First-principles data

Within PBE, Ca2TiSnO6 (Pmm2) is found to have a ΔHf of -2.6 eV atom⁻¹.
Within r2SCAN, a 2D sheet of stannous oxide (SnO) (uniaxially strained by +1.2% along a shortest lattice vector) is found to have an electron band mass of 0.97 mₑ.
Within r2SCAN, CsTiBr3 (P63/mmc) (remark: doubtful: the k-mesh, or the interpolation on it, may be too coarse) is found to have a largest single-site spin moment (m_max) of 1.635 μB.
Within PBE, WMo3Se8 (Pmm2) (+2.4% shear strain between [100] and [010]) is found to have a mh* (harmonic average over directions) of 0.857 mₑ.